At the HSE06 level, B3BaCsH12 in P21212 shows a computed band gap of 7.29 eV.
According to r²SCAN, LaPt2ScSi2 in P-3m1 has a unscreened plasma energy of free electrons of 4.18 eV, a least unscreened plasma energy over polarisations of 3.66 eV, a lowest plasmon of 15.31 eV, a sunlight absorbed by an opaque piece of 51 %, a daylight through a 10 nm film of 32 % and a width of hyperbolic range of 0.00 eV.
At the r2SCAN+U level, Fe3B7O13I boracite in F-43c shows a mean Bader charge (Fe) of 1.46 e, a mean Bader charge (B) of 2.43 e, a mean Bader charge (O) of -1.60 e and a mean Bader charge (I) of -0.59 e.
According to r²SCAN, RbPrCr2O8 in P-3m1 has a volume of 19.6 Å³ per atom.